DFT results

RhCu6 (space group R-3m) / GFN1-xTB (tight binding) / atomic volume 13.9 Å³ per atom
La3SnN2 (space group I4/mmm), pressure: 3 GPa / PET-OMAD-S (machine-learned potential) / atomic volume 23.4 Å³ per atom
ZrSi3 (space group Pm-3m) / DFT-LDA / density of states within about 0.4 eV of the Fermi energy 0.497 states/eV per atom / Voigt–Reuss–Hill shear modulus 46.67 GPa / Hill-averaged Young's modulus 124.6 GPa / elastic tensor component C11 173.0 GPa / elastic tensor component C12 100.7 GPa / elastic tensor component C13 109.6 GPa
Sr2Pd3AuBi4 (space group P-4m2) / PET-MAD-S 1.6 (machine-learned potential) / atomic volume 26.1 Å³ per atom
YNaGe2S4 (space group P2/m) / PET-MAD-S 1.6 (machine-learned potential) / Voigt–Reuss–Hill shear modulus 38.70 GPa / Hill-averaged Young's modulus 96.38 GPa / Poisson's ratio from the Hill-averaged bulk and shear moduli 0.245 / polycrystalline longitudinal sound velocity 5.526 km s⁻¹ / polycrystalline transverse sound velocity 3.210 km s⁻¹ / Debye temperature derived from elastic moduli 382.5 K
Sn4O5 (space group C2/m) / DFT (PBEsol) / density of states within about 0.2 eV of the Fermi energy 0.152 states/eV per atom
PdRuSi2 (space group P4mm), with the lattice vectors of NiPdSi2 / DFT (PBEsol) / density of states within about 0.2 eV of the Fermi energy 0.596 states/eV per atom / Fermi-surface average of v_F 2.603 10⁵ m/s
SbPOCl8 (space group Pnma), at 1.5 GPa / r2SCAN+D3(BJ) / distance from antimony to the furthest atom in its first coordination sphere 2.389 Å / ΔV/V_0 -9.039 %